Formula  Symmetry  Case  Theory  Remark  Result
interstitial O near the interface of HfO2/SiO2 on Si0.75Ge0.25(001) strained to Si  -  0.9 Å into the amorphous SiO2 from interface 1, the upper (001) face of Si0.75Ge0.25 against SiO2, bonded to 2 Si at charge 0, bonded to 2 Si at charge -2  hybrid DFT (HSE06)  one site in one model; its rebonding leaves an atom further out short of a bond; the defect moves or rebonds away from this site; not converged with the cell's size; its depth differs with its charge; this method missed its lab check  effective correlation energy U_eff at charge state -1 -2.09 eV
polar orthorhombic (Pca21) ZrO2 with uncompensated vacancies on 1.56% of the O sites  -  (001) film at -2% biaxial strain, Zr32O63 cell, uniform polarization reversal with oxygen crossing the cation planes, through Pbcm  DFT-LDA  not checked against measurements  transition-state energy for polarization switching, relative to the initial polar state 106.4 meV per formula unit; E_reversed − E_initial (dopants fixed in place) 0.2 meV per formula unit; spontaneous polarization P_s (half the switched charge along c) 64.9 μC/cm²
cadmium-doped wurtzite ZnO (8.33% of cation sites)  -  (0001) film at +2% biaxial strain, one quasi-random Zn44Cd4O48 cell  DFT (r2SCAN)  not checked against measurements  static dielectric constant in the c-plane, strain-clamped 9.53; ε_33^S (static) 10.54
cubic Y2O3  Ia-3  Mn-on-Y substitution, on the Y site with 6 O neighbours at a mean 2.28 Å, net spin 3 μB at charge +1 and 4 μB at charge 0  hybrid DFT (HSE06)  such energies were too low in their lab check  vertical PL energy, conduction band electron captured by the defect at q = +1 2.08 eV; vertical optical ionization energy, electron to the conduction band, initial charge state 0 5.22 eV